{"formula": "P-doped 2H-WSe₂ (P63/mmc, 6.25% of Se sites substituted, 2.0×10²¹ cm⁻³)", "case": "bulk layered crystal, periodic array of neutral dopants, at the undoped r2SCAN+rVV10 lattice, no spin-orbit coupling", "xc": "HSE06 on r2SCAN+rVV10 geometries", "remark": "not checked against measurements", "number of free holes per dopant": 1, "computed band gap of the undoped host [eV]": 1.496}
{"formula": "fluorinated β-Ga2O3(010), with 11.6 F per nm²", "case": "ligand transfer F* + AlCl(CH3)2 → CH3* + AlFCl(CH3), which hands CH3 to a top Ga atom (originally bonded to 3 F and 2 O), 1.37 nm² cell", "xc": "RPBE//r2SCAN+rVV10", "remark": "not checked against measurements; the surface is metastable, as it has a lower form", "adsorption energy before reaction (negative if bound) [eV]": -0.74, "reaction energy (from the separated reactants to the separated products) [eV]": -1.32, "reaction energy (from the separated reactants to the adsorbed products, before desorption) [eV]": -0.91, "desorption energy of the gaseous product [eV]": -0.41}
{"formula": "hydrogenated amorphous SiCN with 39 atomic percent hydrogen (simulated as Si₃₆N₂₂C₂₈H₅₄)", "case": "reaction Si-CH3 + NH3 → Si-NH2 + CH4 of one molecule with one Si-CH3 bond, at one 1.86 Å bond picked for a low transition state, with the attacked Si bonded to 2 N and 2 C, and the leaving C to 3 H and 1 Si at angles of 110°, 111° and 112° to the bond", "xc": "transition-state theory on r2SCAN+rVV10", "remark": "not checked against measurements; the glass is a bond-switching model; may be several orders of magnitude too high; no tunnelling or back reaction", "log10 of the rate constant in s⁻¹ (once the molecule is beside the bond, 25 °C)": -21.5, "log10 of the rate per bond in s⁻¹ (in equilibrium with the gas at 1 bar, 25 °C)": -22.2}
{"formula": "breakup of the free negative ion BCl₂⁻ into BCl⁻ and Cl fragments", "xc": "ωB97M-V//ωB97X-D3(BJ)", "remark": "not checked against measurements", "dissociation energy at 0 K [eV]": 4.94}
{"formula": "amorphous oxide with a metal composition of In:Ga:Zn = 5:1:6", "case": "O atom (bonded to 2 In and 2 Zn at 1.91 to 2.26 Å), defect-free, quenched sample 2", "xc": "HSE06 on r2SCAN geometries", "remark": "such values missed their lab check; a learned potential made the glass", "quadrupole coupling C_Q of ¹⁷O [MHz]": 3.19}
{"formula": "gaseous TaCl5(NMe3)", "xc": "PBE0-D3(BJ)", "shortest Ta-Cl distance (centre to ligand) [Å]": 2.269, "longest Ta-Cl distance (centre to ligand) [Å]": 2.331, "Ta-N distance (centre to ligand) [Å]": 2.491, "intrinsic atomic orbital charge on the central Ta [e]": 1.32, "Bader charge on the central Ta [e]": 2.66}
{"formula": "slab model of the orthorhombic Pca21 HfO₂ (100) surface (free-standing, 5 cation layers)", "case": "polar axis c, bare", "xc": "HSE06 on r2SCAN+rVV10 geometries", "remark": "this method missed its lab check; the k-mesh can miss a band edge", "ionisation energy (from the bulk band edge, mean of both faces) [eV]": 8.77}
{"formula": "isolated neutral Rb–Te diatomic system", "case": "lowest electronic state found, head-on collision, by centre-of-mass energy", "xc": "scalar-relativistic r2SCAN", "remark": "not checked against measurements", "distance of closest approach (at 1000 eV) [Å]": 0.695, "distance of closest approach (at 3000 eV) [Å]": 0.4874}
{"formula": "SiH₃F* → SiH₂F* + H* on the Si-terminated tetragonal WSi₂(112) surface", "xc": "optB88-vdW//rev-vdW-DF2", "remark": "the same calculation in rev-vdW-DF2 missed its lab check", "activation barrier from the adsorbed reactant [eV]": 0.35, "energy of the transition state relative to the gas-phase reactant [eV]": 0.03}
{"formula": "amorphous SiO2 with 4.1 OH per nm²", "case": "RuO4 adsorbed on a full inhibitor layer of (dimethylamino)trimethylsilane (bound by SiMe3(NMe2) + H* → SiC3H9* + C2H7N; 2.8 per nm²), 1.45 nm² cell", "xc": "optB88-vdW//r2SCAN+rVV10", "remark": "not checked against measurements; one patch of a glass that a learned potential made; the slab has a lower form", "molecular adsorption energy (negative if bound) [eV]": -0.43}
{"formula": "isolated neutral Be–O diatomic system", "case": "lowest electronic state found, relative to the separate atoms", "xc": "scalar-relativistic LDA", "remark": "not checked against measurements", "interaction energy (0.25 Å apart) [eV]": 512.0, "interaction energy (0.3 Å apart) [eV]": 338.3, "interaction energy (0.35 Å apart) [eV]": 233.8, "interaction energy (0.4 Å apart) [eV]": 168.4, "interaction energy (0.45 Å apart) [eV]": 126.0, "interaction energy (0.5 Å apart) [eV]": 97.46}
{"formula": "β-Si₃N₄(0001) with Si-H and NH surface densities of 6.0 and 6.0 nm⁻²", "case": "(dimethylamino)trimethylsilane adsorbed, 1.50 nm² cell", "xc": "transition-state theory on optB88-vdW//r2SCAN+rVV10", "remark": "not checked against measurements", "log10 of the rate constant of molecular desorption in s⁻¹ (150 °C)": 10.3, "log10 of the rate constant of molecular desorption in s⁻¹ (250 °C)": 11.8, "log10 of the rate constant of molecular desorption in s⁻¹ (350 °C)": 12.7}
{"formula": "Ge–N bond breaking by HF(aq) aided by H₃O⁺(aq) at an oxidized germanium nitride surface (cluster model: Ge(OH)₃-NH₂)", "case": "3 further explicit waters, etchant at 1 mol/L, its parts already together, associative path", "xc": "ωB97M-V/SMD//B3LYP-D4", "remark": "this method missed its lab check", "electronic energy of the reactant complex relative to the separated reactants [kJ/mol]": -92.4, "electronic energy of the first transition state relative to the separated reactants (Ge-F forms and H transfer) [kJ/mol]": -85.3, "electronic energy of the intermediate relative to the separated reactants (adduct) [kJ/mol]": -138.9, "electronic energy of the second transition state relative to the separated reactants (Ge-N breaks) [kJ/mol]": -75.9, "electronic energy of the product complex relative to the separated reactants [kJ/mol]": -144.8}
{"formula": "amorphous In-Zn-O with In:Zn = 2:1", "case": "In atom (bonded to 6 O; 2.74 Å from the defect) at interstitial H (charge +1; as a hydroxyl; nearest metals Zn at 2.3 Å, In at 2.6 Å, In at 2.7 Å, In at 2.8 Å and In at 2.8 Å)", "xc": "LAK on r2SCAN geometries", "remark": "such values missed their lab check, which had only other elements; a learned potential made the glass; the sign means little, as η is near 1", "quadrupole coupling C_Q of ¹¹⁵In [MHz]": -211}
{"formula": "bare TiN(100) surface", "case": "reaction MoO2Br2 → MoO2Br* + Br* at a full inhibitor layer of butanethiol (bound by BuSH → C4H9S* + ½ H2; 5.6 per nm²), less one molecule per cell,, 1.78 nm² cell, gas at 10 Pa", "xc": "transition-state theory on r2SCAN+rVV10", "remark": "not checked against measurements; from a constrained structure, not a true saddle; its electronic state is in doubt; the inhibitors move aside, over an unknown barrier; the reference layer relaxed to a lower form; the top may be a constrained point on the way into the layer; with estimated vibrations", "log10 of the prefactor of the reaction from the adsorbed state in s⁻¹ (400 °C)": 12.2, "log10 of the rate constant of the reaction from the adsorbed state in s⁻¹ (400 °C)": 8.0}
{"formula": "amorphous InGaZnO₄ (a-InGaZnO₄)", "case": "Ga atom (neighbours O at 1.84, 1.84 and 1.94 Å; H at 1.54 Å; nearest metal Ga at 3.04 Å; 1.54 Å from the defect) at an O vacancy holding two H (charge 0; as two H on metals; the missing O was bonded to 2 In and 1 Ga; nearest metals In at 2.0 Å, Ga at 2.0 Å, In at 2.9 Å, Ga at 3.6 Å and Ga at 3.9 Å)", "xc": "r2SCAN", "remark": "such values missed their lab check; a learned potential made the glass; includes a lasting rearrangement of the glass", "quadrupole coupling C_Q of ⁷¹Ga [MHz]": -25.9, "field-gradient asymmetry η": 0.53}
{"formula": "the reaction Ru(CH2CHCHCH2)* → Ru(CH2CHCHCH)* + H* on Ru(10-11)", "xc": "rev-vdW-DF2", "remark": "this method puts whole depositions too far uphill", "reaction energy (each species adsorbed separately) [eV]": -0.37}
{"formula": "CH₃C(CH₃)NH(ads) → CH₃C(CH₃)N(ads) + H(ads) on the Mo(321) surface", "xc": "optB88-vdW//rev-vdW-DF2", "remark": "the same calculation in rev-vdW-DF2 missed its lab check", "activation barrier from the adsorbed reactant [eV]": 0.91, "energy of the transition state relative to the gas-phase reactant [eV]": -1.46}
{"formula": "a single Cu adatom at a B step (with a triangular microfacet), with Ge in every second site of its edge, of Cu(111)", "xc": "r2SCAN+rVV10", "remark": "this method missed its lab check on metal adatoms; the added element's arrangement is assumed", "adsorption energy at the step's foot, from the free atom (negative if bound) [eV]": -3.734}
{"formula": "H-terminated Si(100)-(2×1) (one H per dimer atom)", "case": "band of the antisymmetric C-H stretch of CH3 bonded to Si (6 modes per cell) at the reacting site after the step Si-H* + SiMe3(NMe2) → Si-SiMe3* + HNMe2, 1.2 nm² cell", "xc": "r2SCAN+rVV10", "remark": "not checked against measurements; this method's intensities are noisy on Si and Ge, and weak ones by twofold or more; the product may have lower forms", "infrared intensity (per cell, field normal to the surface) [km/mol]": 14}
{"formula": "the gas-phase dissociation CHFClBr⁻ (in loosely held pieces) → CFClBr + H⁻", "xc": "ωB97M-V//ωB97X-D3(BJ)", "remark": "not checked against measurements", "dissociation energy at 0 K [eV]": 4.39}
{"formula": "Ge", "case": "substitutional O impurity, charge -1, 1 unpaired electron, O relaxed off the site, like an interstitial beside a vacancy, no free-carrier scattering", "xc": "PBEsol (partly with r2SCAN force constants) + T-matrix and Boltzmann transport", "remark": "the same calculation in r2SCAN missed its lab check on dopants that give free carriers; leaves out scattering by the defect's spin or reorientation; from a small supercell, whose images affect the defect strongly; the host's gap nearly or wholly closes in this functional; rough, as an atom is too loosely held to be harmonic; the force constants are rough; sensitive to a small gap between the defect's levels", "lattice thermal conductivity at 300 K (1e17 defects/cm³) [W/(m K)]": 49.6, "lattice thermal conductivity at 300 K (1e18 defects/cm³) [W/(m K)]": 47.5, "lattice thermal conductivity at 300 K (1e19 defects/cm³) [W/(m K)]": 36.7, "lattice thermal conductivity at 300 K (1e20 defects/cm³) [W/(m K)]": 17.6}
{"formula": "dissociative electron attachment to gas-phase Fe(CO)₄ producing Fe(CO)₃⁻ and CO", "xc": "PBE0-D3(BJ)//ωB97X-D3(BJ)", "remark": "not checked against measurements; a ground state's spin is unsure", "thermochemical threshold energy at 0 K [eV]": -0.14}
{"formula": "an O vacancy near the interface of amorphous SiO2 on amorphous InGaZnO4", "case": "0.3 Å into the amorphous SiO2 from interface 1", "xc": "TASK", "remark": "one site in one model; a metastable level in HSE06; the same calculation in HSE06 missed its lab check", "transition level above valence band of amorphous InGaZnO4 (+1/0) [eV]": 1.57}
{"formula": "reaction CO* → C* + O* on Rh(111) precovered with 4.0 CHC per nm²", "case": "1.01 nm² cell", "xc": "rev-vdW-DF2", "remark": "this method missed its lab check on clean surfaces' barriers; the surface itself rearranges; the barrier may be too high, as the path starts above the reactants' lowest state; the layer rearranges into a higher form than its reference, and a lower one may exist", "activation barrier from the adsorbed reactant [eV]": 3.60}
{"formula": "surface-bound SiO on IrSi (011) in the b < a < c axis setting, Si-terminated", "xc": "r2SCAN+rVV10//rev-vdW-DF2", "remark": "the same calculation in rev-vdW-DF2 missed its lab check on binding energies", "harmonic free energy of adsorption at 10 Pa (200 °C) [eV]": -2.40, "harmonic free energy of adsorption at 10 Pa (300 °C) [eV]": -2.15, "harmonic free energy of adsorption at 10 Pa (400 °C) [eV]": -1.90}
{"formula": "Ruddlesden-Popper Sr2TiO4 with 2 Ba for Sr in 4 formula units", "case": "lowest arrangement found, stress-free, space group Pmma, the ideal Ruddlesden-Popper cell's axes a ≤ b", "xc": "PBEsol", "remark": "not checked against measurements", "lattice constant a [Å]": 3.901, "lattice constant b [Å]": 3.901, "lattice constant c [Å]": 12.686, "volume per formula unit [Å³]": 96.52, "mean bond angle at the anions that join octahedra [degrees]": 179.1}
{"formula": "amorphous Si4O5N2", "case": "reaction Si-N + HF → Si-F + H-N of one molecule with one Si-N bond, at one 1.62 Å bond picked for a low transition state, with the attacked Si bonded to 4 N, and the leaving N to 2 Si at an angle of 142° to the bond, with the molecule beside it, before it reacts", "xc": "r2SCAN+rVV10", "remark": "a learned potential made the glass", "distance from the attacked Si to the leaving N [Å]": 1.64, "distance from the attacked Si to the molecule's F [Å]": 2.88, "distance from the molecule's F to the transferred H [Å]": 0.98, "distance from the leaving N to the transferred H [Å]": 1.70}
{"formula": "substitutional F on the O site in amorphous Ga-Zn-O (Ga:Zn = 5:1)", "case": "at an O site originally bonded to Ga at 1.79 Å, Ga at 1.88 Å, Ga at 1.91 Å", "xc": "HSE06 (relaxed in HSE06)", "remark": "a learned potential made the glass; not checked against measurements; one site in one model", "reaction energy of filling the O vacancy (negative if favourable) (from ½F2, charge 0 when empty and +1 when filled, Fermi level at the conduction band minimum) [eV]": -2.10}
{"formula": "interstitial H in amorphous In-Ga-Zn-O with an In:Ga:Zn atomic ratio of 2:2:1", "case": "charge -1, as a hydroxyl whose O is bonded to Zn at 1.99 Å, In at 2.26 Å, In at 2.47 Å, with the next O 2.32 Å from H", "xc": "r2SCAN", "remark": "a learned potential made the glass; this method's wavenumbers just missed their lab check", "harmonic O-H stretch wavenumber [cm-1]": 3680, "O-H bond length [Å]": 0.969, "Bader charge of H [e]": 0.54}
{"formula": "gaseous Zr(NH2)2(NMe2)2", "case": "name: diamidobis(dimethylamido)zirconium", "xc": "ωB97M-V without VV10//ωB97X-D3(BJ)", "remark": "not checked against measurements", "mean static electronic polarizability [Å³]": 20.1}
{"formula": "gas-phase dissociation Si(iBu)Cl3 → Si(iBu)Cl2 + Cl", "xc": "PBE0-D3(BJ)//ωB97X-D3(BJ)", "remark": "not checked against measurements", "bond dissociation energy at 0 K [eV]": 4.65}